Simulation summary

Crystal	Case	Functional	Remark	Result
hydrolytic Si–N scission mediated by aqueous H₂SO₄ in a Si(NH₂)₃-N(SiH₃)₂ cluster representing silicon nitride	associative reaction path, 1 M etchant as a preformed complex, 3 added explicit waters	ωB97M-V/SMD//B3LYP-D4	this method missed its lab check; in ωB97M-V/SMD it lies below a neighboring minimum, so is no barrier from that side	Gibbs free energy of the second transition state (H transfer) relative to the separated reactants at 25 °C -45.0 kJ/mol
the aqueous cleavage of the Si-Ge bond of SiH2(GeH3)-GeH3 (a cluster model of SiGe) by F⁻	3 further explicit waters, etchant at 1 mol/L, associative path	DLPNO-CCSD(T)/CBS//B3LYP-D4 plus ωB97M-V/SMD solvation	this method missed its lab check; no saddle was found, so a constrained structure stands in for it	G(TS2) − G(separated reactants) for the Si–Ge bond-breaking step at 25 °C 76.9 kJ/mol; G(TS3, Si-O forming) − G(separated reactants) at 25 °C 77.8 kJ/mol
aqueous cleavage of the Si-Si bond of SiH2-SiH2 in the ring SiH2(SiH2)4 (a cluster model of amorphous silicon) by F⁻	microsolvated by 3 extra waters, 1 mol/L etchant, associative route	r2SCAN-D4/SMD//B3LYP-D4	this method missed its lab check; no saddle was found, so a constrained structure stands in for it; in ωB97M-V/SMD it lies below a neighboring minimum, so is no barrier from that side	Gibbs free energy of TS2 (Si–Si bond cleavage) relative to the separated reactants at 25 °C 75.1 kJ/mol; G(TS3, Si-O forming) − G(separated reactants) at 25 °C 75.3 kJ/mol
aqueous cleavage of the Si-O bond of SiF2-O in the ring SiF2O(SiH2O)4 (a cluster model of SiO2) by H3PO4	microsolvated by 3 extra waters, 1 mol/L etchant, associative route	PBE0-D3(BJ)/SMD//B3LYP-D4	this method missed its lab check; in ωB97M-V/SMD it lies below a neighboring minimum, so is no barrier from that side	Gibbs free energy of the second transition state (H transfer) relative to the separated reactants at 25 °C 37.2 kJ/mol